[DFT-r2SCAN] Th2CH3 in No. 164: V/N = 13.1 A^3/atom
[r2SCAN+rVV10] SrSbS2F in P21/m: calculated EP at the smallest direct gap = 1.55 eV